Calculated properties

PBE0 gives Sr₂CaHf₃B₆O₁₈ (R3, #146) a magnetic moment of 0.00 μB per atom.
r²SCAN predicts that Ti2Zn3Si (P63/mmc) has a mass density of 6.11 g/cm^3, a ΔE vs. competing phases of 95 meV atom⁻¹, a cohesive energy of 3.41 eV per atom and a DOS(EF) of 0.26 per eV per atom.
r²SCAN gives Mn3NiCu2 (P42/mmc) a magnetic moment of 0.00 μB per atom.
r²SCAN gives Sc₃CuO₅ (P3m1, #156) a volume of 12.6 Å³ per atom.
r²SCAN+U gives MoMn₃O₆ (R3̄, #148) a magnetic moment of 0.50 μB per atom.
r²SCAN+rVV10 gives ordered Hg₀.₂₅Cd₀.₇₅Te (I4̄2m, #121) a mass density of 6.28 g/cm^3, a ΔE vs. competing phases of 3 meV atom⁻¹ and a cohesive energy of 2.25 eV per atom.
r²SCAN+U, by a search for non-collinear orders predicts that FeCsO₂ (P2₁, #4) has a net magnetisation with non-collinear spins allowed of 0.00 μB per formula unit.
r²SCAN+rVV10 gives CrMgCuTe₃ (P2₁/m, #11) a volume of 24.1 Å³ per atom.
r²SCAN+rVV10 predicts that Mg2VSe4F (Pm) has a mass density of 4.67 g/cm^3, a ΔE vs. competing phases of 112 meV atom⁻¹, a cohesive energy of 4.03 eV per atom and a DOS(EF) of 0.15 per eV per atom.
r²SCAN gives Al₃AgO₅ (P1̄, #2) a magnetic moment of 0.00 μB per atom.
r²SCAN+U predicts that TcFe₂O₅ (C2/c, #15) has a shear modulus of elasticity of 83 GPa and an elastic modulus (E) of 219 GPa.
r²SCAN predicts that Be₄SiN₄ (P4̄3m, #215) has a mass density of 3.06 g/cm^3 and a cohesive energy of 5.51 eV per atom.